| compound | space group | system | theory | remark | mean outward displacement of first-shell atoms from the defect site [angstrom] | displacement d$_{max}$ of the most displaced host atom [angstrom] |
|---|---|---|---|---|---|---|
| monoclinic Al$_{5}$As$_{4}$InP$_{2}$ | Pm, no. 6 | neutral As monovacancy (VAs) (site 2 of 4), supercell size: 24 atoms | r2SCAN | - | -0.183 | 0.474 |
| orthorhombic HfMo$_{2}$Si$_{8}$W | Cmmm, no. 65 | neutral Si monovacancy (VSi) (next to 2 Hf, 1 Mo, 9 Si and 2 W), supercell size: 24 atoms | r2SCAN | - | -0.004 | 0.099 |
| Ta3WMo2N4 | P4mm | neutral W-on-Mo antisite (14-fold site), 40-atom cell | r2SCAN | - | 0.002 | 0.004 |
| TaW3Se5Te3 | Pm | neutral Te vacancy (next to 3 W), 24-atom cell | r2SCAN+rVV10 | - | -0.099 | 0.121 |
| tetragonal FrRb$_{3}$Te$_{2}$ | P$\bar{4}$m2, no. 115 | neutral Rb monovacancy (VRb) (site 3 of 3), supercell size: 24 atoms | r2SCAN | - | 0.132 | 0.203 |
| Zr2ZnN | P63/mmc | neutral Zn vacancy, 32-atom cell | r2SCAN | - | -0.018 | 0.129 |
| trigonal CNSc$_{3}$Sn | P$\bar{3}$m1, no. 164 | neutral Sc on the Sn site (ScSn), supercell size: 36 atoms | r2SCAN | - | 0.017 | 0.085 |
| NbW3S3Se5 | Pm | neutral Se vacancy (site 1 of 5), 24-atom cell | r2SCAN+rVV10 | - | -0.109 | 0.138 |
| V5Pd7 | C2/m | neutral Pd-on-V antisite (next to 8 Pd and 4 V), 36-atom cell | PBEsol | - | 0.033 | 0.063 |
| trigonal Ga$_{5}$IrSc$_{3}$ | P31m, no. 157 | neutral Ga monovacancy (VGa) (12-fold site), supercell size: 27 atoms | r2SCAN | - | -0.018 | 0.113 |
| tetragonal AsPd$_{4}$Sn$_{3}$Sr$_{2}$ | P$\bar{4}$m2, no. 115 | neutral Sn monovacancy (VSn) (4-fold site), supercell size: 30 atoms | r2SCAN | - | -0.110 | 0.172 |
| triclinic As$_{2}$Co$_{2}$O$_{7}$ | P1, no. 1 | neutral As monovacancy (VAs) (site 1 of 2), supercell size: 33 atoms | PBEsol | not the ground state | 0.091 | 0.873 |